Simulation summary

Sc2Pd5Al (Pbam), Co substituting for Pd (next to 2 Al, 7 Pd and 4 Sc), 1 in 20; DFT (LDA); average DOS within approximately ±0.4 eV of the Fermi level 0.518 states/eV per atom
Ir3Ru3W2 (P-6m2, #187); DFT (PBEsol); average DOS within approximately ±0.4 eV of the Fermi level 0.575 states/eV per atom
CGe4Si5 (Cm, #8); GFN1-xTB (tight binding); average DOS within approximately ±0.4 eV of the Fermi level 0.072 states/eV per atom
Ca2Pt3Sb (R-3m, #166), neutral antisite Sb on the Pt sublattice (Sb_Pt), 24 atoms per supercell; hybrid DFT (HSE06); average DOS within approximately ±0.4 eV of the Fermi level 0.321 states/eV per atom
GeIn4La3 (I4/mcm, #140), neutral antisite In on the La sublattice (In_La) (10-fold site), 32 atoms per supercell; DFT (PBEsol); average DOS within approximately ±0.4 eV of the Fermi level 0.638 states/eV per atom
Ba2CuGa7 (C222, #21); OFR2; average DOS within approximately ±0.4 eV of the Fermi level 0.360 states/eV per atom
CaPtGe (P213); MS-PBEl; average DOS within approximately ±0.4 eV of the Fermi level 0.301 states/eV per atom
Fe4P4Ti3 (Immm, #71), Mo dopant on a Ti site (Mo_Ti) (6-fold site), site fraction 1/9; DFT (r2SCAN); average DOS within approximately ±0.4 eV of the Fermi level 0.607 states/eV per atom
MgLaPt4Al2 (R-3m), Ga substituting for Al, 1 in 8; r2SCAN+SOC; average DOS within approximately ±0.4 eV of the Fermi level 0.359 states/eV per atom
BiSc2Te (R3m, #160), neutral C at an interstitial site (C_i), 28 atoms per supercell; r2SCAN+SOC; average DOS within approximately ±0.4 eV of the Fermi level 0.488 states/eV per atom
Y3Zn (P4/mmm, #123), neutral O at an interstitial site (O_i), 32 atoms per supercell; vdW-DF2; average DOS within approximately ±0.4 eV of the Fermi level 1.243 states/eV per atom
ScZrP2 (P4/mmm), B substituting for P (next to 2 Sc and 4 Zr), 1 in 16; DFT (r2SCAN); average DOS within approximately ±0.4 eV of the Fermi level 0.287 states/eV per atom
L12 trinickel aluminide, Pb dopant on a Ni site (Pb_Ni), Pb doping level: 16.7%; SCAN+rVV10; average DOS within approximately ±0.4 eV of the Fermi level 0.569 states/eV per atom; total spin magnetic moment of the cell 0.000 μ_B; highest spin magnetic moment among all atomic sites 0.000 μ_B
Ca2ZnGa6 (C2/m), neutral Ga-on-Zn antisite, 36-atom cell; DFT (r2SCAN); average DOS within approximately ±0.4 eV of the Fermi level 0.309 states/eV per atom
C2Hf3N3Ti2 (Imm2, #44), neutral Ti vacancy defect (Vac_Ti) (next to 4 C and 2 N), 50 atoms per supercell; DFT (r2SCAN); average DOS within approximately ±0.4 eV of the Fermi level 0.247 states/eV per atom
Ca2CoMgRh (C2/c, #15); hybrid DFT (HSE06); average DOS within approximately ±0.4 eV of the Fermi level 0.392 states/eV per atom; spin polarization near E_F -2.15 %; highest spin magnetic moment among all atomic sites 2.019 μ_B